According to HSE06 with spin–orbit coupling, the In0.1875Al0.25Ga0.5625As/In0.1875Al0.625Ga0.1875P interface, (001) orientation, at the in-plane lattice constant of GaAs has an electron barrier from the first layer into the second of -0.118 eV, a hole barrier from the first layer into the second of 0.690 eV, a calculated first layer's gap of 1.429 eV and a calculated second layer's gap of 2.001 eV.